DFT results

tetragonal AlTa₄P [P4/mcc]; r2SCAN meta-GGA; density 13.32 g/cm³; atomization energy per atom 6.96 eV/atom; density of states at the Fermi energy 0.463 per eV per atom
triclinic TlI₅ [P-1]; r2SCAN+rVV10; density 5.27 g/cm³; atomization energy per atom 1.80 eV/atom
tetragonal Co₂CsS₂ [I4/mmm]; r2SCAN meta-GGA; density 5.03 g/cm³; energy above the convex hull of competing phases 46 meV/atom; atomization energy per atom 3.93 eV/atom; density of states at the Fermi energy 0.45 per eV per atom
LiSrBiSe3 [Imm2]; r2SCAN+rVV10; density 5.64 g/cm³; energy above the convex hull of competing phases 44 meV/atom; atomization energy per atom 3.67 eV/atom
rhombohedral Li₆Sb [R-3m]; r2SCAN meta-GGA; density 2.10 g/cm³; energy above the convex hull of competing phases 22 meV/atom; atomization energy per atom 2.12 eV/atom; density of states at the Fermi energy 0.21 per eV per atom
tetragonal RuSr₂H₄ [P4/mmm]; r2SCAN meta-GGA; density 4.45 g/cm³; density of states at the Fermi energy 0.117 per eV per atom
CaCu5-type Ni₅Y; r2SCAN+rVV10; density 8.08 g/cm³; energy above the convex hull of competing phases -33 meV/atom; atomization energy per atom 5.10 eV/atom; density of states at the Fermi energy 0.71 per eV per atom; vs measured: density = 7.76 g/cm³ (CaCu5 type, X-ray density from lattice constants)
cubic InPdSc₂ [Fm-3m]; r2SCAN meta-GGA; density 6.40 g/cm³; energy above the convex hull of competing phases 86 meV/atom; atomization energy per atom 4.31 eV/atom; density of states at the Fermi energy 0.67 per eV per atom
MoO3 [Pm-3m]; r2SCAN meta-GGA; density 4.39 g/cm³; energy above the convex hull of competing phases 116 meV/atom; atomization energy per atom 5.49 eV/atom; vs measured: MoO3 (Pnma): density = 4.69 g/cm³ (298 K); MoO3 (orthorhombic, Pnma): cohesive energy = 2136 kJ/mol (atomization energy at 0 K)
orthorhombic Re₄NdSi₂ [Cmmm]; DFT (PBEsol); density 13.42 g/cm³; density of states at the Fermi energy 0.70 per eV per atom
antiperovskite Li₃OBr; r2SCAN+D4; density 3.17 g/cm³; energy above the convex hull of competing phases 36 meV/atom
trigonal PbNa₂F₆ [P-31m]; r2SCAN meta-GGA; density 4.77 g/cm³; energy above the convex hull of competing phases -37 meV/atom; atomization energy per atom 3.71 eV/atom
orthorhombic CuSrK₂ [Cmcm]; r2SCAN meta-GGA; density 1.87 g/cm³; atomization energy per atom 1.83 eV/atom; density of states at the Fermi energy 0.592 per eV per atom
cubic RhRuLiGe [F-43m]; r2SCAN meta-GGA; density 9.31 g/cm³; atomization energy per atom 4.68 eV/atom; density of states at the Fermi energy 0.821 per eV per atom
monoclinic ZnNa₂GeSe₄ [Pc]; r2SCAN+rVV10; density 4.17 g/cm³; energy above the convex hull of competing phases 27 meV/atom; atomization energy per atom 3.20 eV/atom
hexagonal Au₂Nb [P6/mmm]; r2SCAN meta-GGA; density 15.66 g/cm³; atomization energy per atom 4.59 eV/atom; density of states at the Fermi energy 0.277 per eV per atom
monoclinic Cd₅Te₄I₂ [Cm]; optB86b-vdW; density 5.48 g/cm³; energy above the convex hull of competing phases 40 meV/atom
rhombohedral ZrHfZnN₃ [R3m]; r2SCAN meta-GGA; density 8.64 g/cm³; energy above the convex hull of competing phases 98 meV/atom; atomization energy per atom 6.01 eV/atom; density of states at the Fermi energy 0.14 per eV per atom
rhombohedral V₄C₃H [R-3m]; r2SCAN meta-GGA; density 5.79 g/cm³; energy above the convex hull of competing phases 63 meV/atom; atomization energy per atom 6.02 eV/atom; density of states at the Fermi energy 0.43 per eV per atom
cubic GaZrRu₂ [Fm-3m]; r2SCAN meta-GGA; density 9.82 g/cm³; density of states at the Fermi energy 0.885 per eV per atom
monoclinic Cu₃TlS₂ [C2/m]; r2SCAN meta-GGA; density 7.07 g/cm³; energy above the convex hull of competing phases 9 meV/atom; atomization energy per atom 3.57 eV/atom
rock-salt ScP; r2SCAN meta-GGA; density 3.35 g/cm³; energy above the convex hull of competing phases -267 meV/atom; atomization energy per atom 5.40 eV/atom; density of states at the Fermi energy 0.10 per eV per atom; vs measured: density = 3.28 g/cm³ (X-ray), cohesive energy = 1062 kJ/mol, or 5.503 eV per atom (heats of formation)
orthorhombic Na₃Be₂N₅ [Aea2]; r2SCAN meta-GGA; density 2.22 g/cm³; atomization energy per atom 3.92 eV/atom
orthorhombic PdAg₂I₄ [Cmce]; r2SCAN+rVV10; density 6.41 g/cm³; energy above the convex hull of competing phases 24 meV/atom; atomization energy per atom 2.62 eV/atom
VSbO4 [Pna21]; r2SCAN+rVV10; density 5.37 g/cm³; atomization energy per atom 5.30 eV/atom; vs measured: VSbO4 (P42/mnm): density = 5980 kg/m³
orthorhombic CuAsSe [Pnma]; r2SCAN meta-GGA; density 5.62 g/cm³; atomization energy per atom 3.27 eV/atom; density of states at the Fermi energy 0.087 per eV per atom; vs measured: CuAsSe (Pbcn): density = 5.5 g/cm³ (single crystal, measured density)
rhombohedral Sr₂AsI [R-3m]; r2SCAN+rVV10; density 4.42 g/cm³; energy above the convex hull of competing phases -57 meV/atom; atomization energy per atom 3.81 eV/atom
ThCr2Si2-type Pd₂BaAs₂ [I4/mmm]; r2SCAN meta-GGA; density 7.80 g/cm³; energy above the convex hull of competing phases 25 meV/atom; atomization energy per atom 4.02 eV/atom; density of states at the Fermi energy 0.42 per eV per atom
trigonal CoLiNa₂F₆ [P-31m]; r2SCAN+U; density 3.04 g/cm³; energy above the convex hull of competing phases 75 meV/atom
hexagonal Li₂CN₂ [P6₃/mmc]; r2SCAN meta-GGA; density 1.70 g/cm³; energy above the convex hull of competing phases 15 meV/atom; atomization energy per atom 4.82 eV/atom; vs measured: Li2CN2 (tetragonal, I4/mmm): density = 1.51 g/cm³
MgGaSbTe [R3m]; r2SCAN+rVV10; density 4.60 g/cm³; energy above the convex hull of competing phases 84 meV/atom; atomization energy per atom 3.07 eV/atom
RbMnTe2 [I-4m2]; r2SCAN meta-GGA; density 4.62 g/cm³; energy above the convex hull of competing phases 140 meV/atom; atomization energy per atom 2.88 eV/atom; density of states at the Fermi energy 0.38 per eV per atom